Calculated properties

formula & symmetry & case & functional & remark & result \\
\hline
cubic AgSbO3 & Pn-3 & element: Ag, temperature: 600, vacancies: 0 & PET-MAD corrected by r²SCAN, by classical dynamics & - & log tracer diffusion coefficient of Ag (or its upper limit) at 600 K in the perfect crystal -4.98 log₁₀ of cm²/s; log10 of Ag's ionic conductivity (or its upper limit) at 600 K in the perfect crystal, in dynamics under a potential corrected by DFT -0.17 S/cm; activation energy of Ag's diffusion in the perfect crystal, in dynamics under a potential corrected by DFT 0.10 eV \\
body-centered cubic Ag3PO4 & - & element: Ag, temperature: 600, vacancies: 0 & PET-MAD corrected by r²SCAN, by classical dynamics & an upper limit & log tracer diffusion coefficient of Ag (or its upper limit) at 600 K in the perfect crystal -8.13 log₁₀ of cm²/s; log10 of Ag's ionic conductivity (or its upper limit) at 600 K in the perfect crystal, in dynamics under a potential corrected by DFT -2.77 S/cm \\
cubic Ag2Te & I4132 & element: Ag, temperature: 600, vacancies: 0 & PET-MAD corrected by r²SCAN+rVV10, by classical dynamics & - & log tracer diffusion coefficient of Ag (or its upper limit) at 600 K in the perfect crystal -4.72 log₁₀ of cm²/s; log10 of Ag's ionic conductivity (or its upper limit) at 600 K in the perfect crystal, in dynamics under a potential corrected by DFT 0.46 S/cm; activation energy of Ag's diffusion in the perfect crystal, in dynamics under a potential corrected by DFT 0.13 eV \\